Computed values

C2As2Te, 2D sheet; r2SCAN; work function 4.80 eV
tetragonal NbP (I41md), (1 1 0)-oriented surface, d_slab = 8.2 Å; PBEsol; work function 4.01 eV
orthorhombic ordered Mg0.5Zn0.5O (Cmmm), (0 1 0)-oriented surface, d_slab = 3.9 Å; LDA; work function 4.94 eV
Hf2ZrC3 (Immm), (001) surface, 9.8 Å film; PBE; work function 3.43 eV
rhombohedral Sb, (0001)-oriented surface, d_slab = 7.4 Å; PBE+SOC; work function 4.26 eV; vs measured: Sb (R-3m): work function 4.55 eV (polycrystal, preferred literature value)
rhombohedral AlVO3 (R-3), (0001)-oriented surface, d_slab = 13.6 Å; r2SCAN; work function 3.52 eV
tetragonal In (I4/mmm), (0 0 1)-oriented surface, d_slab = 6.5 Å; PBEsol; work function 4.17 eV; vs measured: In (I4/mmm): work function 4.1 eV
SnSe2, neutral Se vacancy (V_{Se}) in a sheet, supercell of 36 atoms; PBEsol; work function 4.82 eV
orthorhombic CoFeB2 (Pmn21), (1 0 0)-oriented surface, d_slab = 7.5 Å; PBE; work function 5.01 eV
orthorhombic GaAu (Pnma), (0 1 0)-oriented surface, d_slab = 7.5 Å; PBEsol; work function 4.40 eV
Al2GaTi3, film, in (001) orientation,, thickness ≈ 14 Å, indexed as {101} in the underlying tetragonal cell; PBE; work function 4.37 eV
RhCuAl4 (I422), (100) surface, 6.0 Å film; PBEsol; work function 4.35 eV
rhombohedral Zr2CO (R-3m), (10-10)-oriented surface, d_slab = 4.7 Å; LDA; work function 4.13 eV
orthorhombic WHfO4 (Cmmm), (0 1 0)-oriented surface, d_slab = 10.5 Å; PBE; work function 3.25 eV
MoS2, Re substituting for Mo in a sheet, 8.33% Re; PBEsol; work function 4.15 eV
Pd, film, in (111) orientation,, film thickness ~13 Å; PBEsol; work function 5.35 eV
tetragonal Ti3CN2 (I4/mmm), (0 0 1)-oriented surface, d_slab = 19.1 Å; r2SCAN+rVV10; work function 3.00 eV
tetragonal ordered Si0.5Sn0.25Ge0.25 (P4/mmm), (1 1 0)-oriented surface, d_slab = 5.4 Å; PBEsol; work function 4.30 eV
Fe, film, in (001) orientation,, film thickness ~13 Å; PBEsol; work function 4.03 eV
MoAl5 (P6322), (10-10) surface, 12.7 Å film; PBEsol; work function 4.13 eV
rock salt TiN (Fm-3m), (1 1 0)-oriented surface, d_slab = 4.5 Å; PBEsol; work function 3.30 eV; vs measured: TiN (Fm-3m): work function 4.5 eV (approximate value)
TiMoSe4 (Pmma), sheet, 3 layers; PBE+D3(BJ); work function 5.56 eV
GeBiSbSe4 (R3m), sheet, 2 layers; LDA (remark: doubtful); work function 4.51 eV
tetragonal PdSi (P4/nmm), (0 0 1)-oriented surface, d_slab = 15.1 Å; PBE; work function 4.17 eV